wurtzite Al₀.₆₇Sc₀.₃₃N(0001) capacitor with short-circuited Al(111) electrodes, 8 cation planes thick, ordered alloy with zigzag chains of the rarer cation, fcc Al strained to fit the film, abrupt single-domain model, with 1/3 N removed for each outermost cation at its top interface / r2SCAN+rVV10 (remark: not checked against measurements; an electrode reconstructed; such voltages were far off in lab checks, mostly with the wrong sign) / built-in potential difference at zero D field (electron SBH, top minus bottom) -0.34 V
(0001)-oriented wurtzite Al₀.₆₇Sc₀.₃₃N between short-circuited titanium-terminated TiN(111) electrodes, 8 cation planes thick, ordered alloy with zigzag chains of the rarer cation, rock-salt TiN strained to fit the film, single domain, with 1/3 N added for each outermost cation at its top interface / LDA on r2SCAN+rVV10 geometries (remark: not checked against measurements; the electrode is strained by up to 5.6%; an interface reacted; carriers spilled into the film in r2SCAN+rVV10, so barriers and fields reflect a pinned band edge, not the interface; such voltages were far off in lab checks, mostly with the wrong sign) / built-in potential difference at zero D field (electron SBH, top minus bottom) -0.51 V
a shorted capacitor of wurtzite Al0.67Sc0.33N (0001) on Pt(111) and under Al(111), 8 cation planes thick, ordered alloy with zigzag chains of the rarer cation, fcc Pt and fcc Al strained to fit the film, abrupt single-domain model / r2SCAN+rVV10 (remark: not checked against measurements; an electrode reconstructed; such voltages were far off in lab checks, mostly with the wrong sign) / built-in potential difference at zero D field (electron SBH, top minus bottom) -0.93 V
polar Pca2_1 Hf₀.₅Zr₀.₅O₂(111) slab between the (0001) faces of two ruthenium electrodes shorted together, 6 cation planes thick, ordered alloy, hcp Ru strained to fit the film, abrupt single-domain model, polarization counted from cubic fluorite, with La in place of all the outermost cations and 1/2 O removed for each outermost cation at its top interface / r2SCAN+rVV10 (remark: not checked against measurements; such voltages were far off in lab checks, mostly with the wrong sign) / built-in potential difference at zero D field (electron SBH, top minus bottom) 0.46 V
tetragonal (P4mm) PbTiO₃(001) sandwiched between short-circuited Pt(001) electrodes, 17 cation planes thick, ending in PbO, fcc Pt strained to fit the film, abrupt single-domain model, with Ca in place of all the outermost cations at its top interface / TASK on r2SCAN+rVV10 geometries (remark: not checked against measurements; carriers spilled into the film in r2SCAN+rVV10, so barriers and fields reflect a pinned band edge, not the interface; such voltages were far off in lab checks, mostly with the wrong sign) / built-in potential difference at zero D field (electron SBH, top minus bottom) -0.71 V
wurtzite Al₀.₆₇Sc₀.₃₃N(0001) capacitor with short-circuited Pt(111) electrodes, 8 cation planes thick, ordered alloy with zigzag chains of the rarer cation, fcc Pt strained to fit the film, abrupt single-domain model, with 1/3 N removed and 1/3 O added for each outermost cation at its top interface / PBEsol on r2SCAN+rVV10 geometries (remark: not checked against measurements; such voltages were far off in lab checks, mostly with the wrong sign) / built-in potential difference at zero D field (electron SBH, top minus bottom) -0.23 V
(001)-oriented SrRuO₃/P4mm-BaTiO₃/SrRuO₃ heterostructure with RuO₂-terminated electrodes under short-circuit boundary conditions, 17 cation planes thick, ending in BaO, cubic perovskite SrRuO3 strained to fit the film, abrupt single-domain model, with Pb in place of all the outermost cations at its top interface / TASK on r2SCAN+rVV10 geometries (remark: not checked against measurements; sensitive to spin; a band edge is near the Fermi level in r2SCAN+rVV10, so carriers may spill into the film; such voltages were far off in lab checks, mostly with the wrong sign) / built-in potential difference at zero D field (electron SBH, top minus bottom) -0.06 V
polar Pca2_1 Hf₀.₅Zr₀.₅O₂(001) slab between the (110) faces of two molybdenum electrodes shorted together, 8 cation planes, ordered cation sublattice, film's in-plane lattice imposed on bcc Mo, abrupt monodomain model, P taken from the cubic fluorite reference, top-interface N excess of 1/2 per topmost cation / r2SCAN+rVV10 (remark: not checked against measurements; such voltages were far off in lab checks, mostly with the wrong sign) / built-in potential difference at zero D field (electron SBH, top minus bottom) -0.03 V
polar Pca2_1 Hf₀.₅Zr₀.₅O₂(001) slab between the (110) faces of two tungsten electrodes shorted together, 8 cation planes, ordered cation sublattice, film's in-plane lattice imposed on bcc W, abrupt monodomain model, P taken from the cubic fluorite reference, top-interface O excess of 1/6 per topmost cation / TASK on r2SCAN+rVV10 geometries (remark: not checked against measurements; such voltages were far off in lab checks, mostly with the wrong sign) / built-in potential difference at zero D field (electron SBH, top minus bottom) 0.00 V
shorted capacitor of polar (Pca21) Hf0.5Zr0.5O2 (001) on W(110) and under Mo(110), 8 cation planes thick, ordered alloy, bcc W and bcc Mo strained to fit the film, abrupt single-domain model, polarization counted from cubic fluorite / PBEsol on r2SCAN+rVV10 geometries (remark: not checked against measurements; sensitive to the k-mesh; such voltages were far off in lab checks, mostly with the wrong sign) / built-in potential difference at zero D field (electron SBH, top minus bottom) -0.12 V
MFM capacitor of tetragonal (P4mm) KNbO₃ (001) with its TiC(001) top and bottom electrodes shorted, 16 cation planes thick, ending in NbO2 below and KO above, rock-salt TiC strained to fit the film, abrupt single-domain model / r2SCAN+rVV10 (remark: not checked against measurements; the electrode is strained by up to 8.1%; sensitive to the k-mesh; carriers spilled into the film in r2SCAN+rVV10, so barriers and fields reflect a pinned band edge, not the interface; such voltages were far off in lab checks, mostly with the wrong sign) / built-in potential difference at zero D field (electron SBH, top minus bottom) 0.19 V